DFT results

An O atom (bonded to 4 In and 1 Zn; 3.44 Å from the defect) at an O vacancy holding two H (charge +2; as one H on metal and a hydroxyl; the missing O was bonded to 4 In and 1 Zn; nearest metals Zn at 2.0 Å, In at 2.3 Å, In at 2.6 Å, In at 2.7 Å and In at 2.8 Å) in amorphous In-Zn oxide (In:Zn = 5:1) was studied in r²SCAN (remark: such values missed their lab check; a learned potential made the glass), where its C_Q (e²qQ/h) of ¹⁷O equals -2.07 MHz and its η_Q equals 0.64.
the gas-phase oxidative addition RhCp + NH3 → RhH(NH2)Cp was studied in ωB97X-D3(BJ), where its Hirshfeld (stockholder) charge of rhodium in the product equals 0.29 e.
Lu₅Si₃C in P6₃/mcm (relaxed using the r2SCAN functional) was studied in LAK + Boltzmann transport with a constant mean free path (remark: the same calculation in r2SCAN missed its lab check; a component's sign depends on the scattering that is assumed; so anisotropic that a polycrystal's value can lie far from the mean), where its ordinary low-field Hall coefficient R_H for B ∥ a at 295 K (negative for electrons) equals 13.2 ×10⁻¹⁰ m³/C, its initial slope dρ_H/dB of the ordinary Hall resistivity at 295 K for B ∥ c (negative if electron-like) equals -5.72 ×10⁻¹⁰ m³/C and its direction-averaged initial slope dρ_H/dB of the ordinary Hall resistivity at 295 K (negative if electron-like) equals 6.86 ×10⁻¹⁰ m³/C.
A surface Al atom (bonded to 3 N and F; 1.8 Å below the adsorbate-free surface's top heavy atom) beside reacted AlMe2Cl (split into C2H6Al (on Al and F) and Cl (on Al)) on AlN(0001), with three F for every four top Al atoms (coverage 1.00 per nm²) was studied in r2SCAN ΔSCF on r2SCAN+rVV10 geometries (remark: its lab check passed, but had no case like this; the slab has an unscreened polarization field; the slab's own field lowers the top's lines by roughly 0.55 eV against the substrate's; other products may be lower), where its binding energy offset of the aluminum 2p3/2 photoemission peak from the substrate's own peak equals 0.90 eV and its Al 2p3/2 core-level shift excluding final-state screening, relative to the same line of the substrate equals 0.62 eV.
the Σ5 (310)[001] symmetric tilt grain boundary in rock-salt TiC was studied in RPBE (remark: not checked against measurements), where its grain boundary energy equals 2.312 J/m2.
The reaction Cl* + H* → HCl(g) (recombinative desorption) at neighbouring atoms of two dimers in one row (Si-Cl and Si-H) on otherwise H-covered Si(001)-2×1, with one C atom as the first atom's partner in its dimer (2.36 nm² cell) was studied in rev-vdW-DF2//r2SCAN+rVV10 (remark: r2SCAN+rVV10 missed its lab check on barriers; a state with two lone dangling bonds may have a lower, spin-polarized form; the saddle may be that of another motion), where its activation barrier equals 2.93 eV, its reverse barrier from the adsorbed products equals 0.06 eV and its E_a,overall incl. desorption (largest energy increase from any state to a later one) equals 3.23 eV.
Within scalar-relativistic MP2, an isolated pair of neutral K and Ge atoms (lowest electronic state found, spin-unrestricted) (remark: unlike r2SCAN's) is found to have a N↑ − N↓ at 0.3 Å separation of 1.
InTe in Fm-3m (r2SCAN structure) was studied in LAK + Boltzmann transport with a constant mean free path (remark: the same calculation in r2SCAN missed its lab check; without dispersion, so weakly bound layers or chains may lie too far apart), where its initial slope dρ_H/dB of the ordinary Hall resistivity at 295 K (negative if electron-like) equals -3.69 ×10⁻¹⁰ m³/C.
Within r2SCAN-D4//ωB97X-D3(BJ), the Cl⁻ + GaCl₂(CO)⁺ ion-pair channel of gas-phase GaCl₃(CO) under electron impact (remark: not checked against measurements) is found to have a reaction threshold energy from thermochemistry at 0 K of 8.21 eV.
Within transition-state theory with Eckart tunneling on ωB97M-V//ωB97X-D3(BJ), the gas-phase reaction BCl₃ + N₂H₄ → BCl₂NHNH₂ + HCl (remark: this method missed its lab check on rates) is found to have a base-10 logarithm of the limiting high-pressure rate constant k_∞ in cm³ molecule⁻¹ s⁻¹ at 100 °C of -14.5, a base-10 logarithm of the limiting high-pressure rate constant k_∞ in cm³ molecule⁻¹ s⁻¹ at 200 °C of -14.4, a base-10 logarithm of the limiting high-pressure rate constant k_∞ in cm³ molecule⁻¹ s⁻¹ at 300 °C of -14.2 and a base-10 logarithm of the limiting high-pressure rate constant k_∞ in cm³ molecule⁻¹ s⁻¹ at 400 °C of -14.1.
Within HSE06, Al on Hf's site next to a vacancy of O in HfZrO4 in Pc (an ordered alloy, in its lowest form at each charge) (remark: not checked against measurements) is found to have a lowest principal value of the elastic dipole tensor for q = -1, E_F = E_VBM (positive = expansive) of -13.8 eV, a second-largest principal value of the elastic dipole tensor P_ij at q = -1 with the Fermi level at the valence band edge (positive sign for expansion) of -10.0 eV and a maximum eigenvalue of the elastic dipole tensor P_ij for q = -1 and E_F = E_VBM (positive = expansive) of -0.2 eV.
diffusion of the interstitial H along the (211) twin boundary in C11b WSi2 was studied in RPBE (remark: not checked against measurements), where its E_seg relative to the same defect in bulk WSi₂ (negative = bound) equals -0.82 eV.